Computed values

| Compound | Case | Method | Remark | Shortest distance from the molecule's Hf to the surface's Si [Å] | Shortest distance from the molecule's N to the surface's Ti [Å] | Shortest distance from the molecule's C to the surface's Ti [Å] | Elongation of the molecule's most stretched Hf-C bond on adsorption [%] | Net Bader charge of the adsorbed molecule [e] |
|---|---|---|---|---|---|---|---|---|
| pristine C54-TiSi2(001) | (cyclopentadienyl)tris(dimethylamido)hafnium adsorbed, 1.57 nm² cell | r²SCAN+rVV10 | the adsorbed molecule has a nearly broken bond; the slab has a lower form | 2.68 | 2.13 | 2.49 | 63 | -0.53 |